Simulation summary

## Sr3W2N6 [I4/mmm, tetragonal]
DFT-r2SCAN results
states at Fermi level with spin-orbit coupling: 0.10 per eV per atom

## CuIn3Sb2Te2 [P-4m2]
r2SCAN+rVV10 results
states at Fermi level with spin-orbit coupling: 0.007 per eV per atom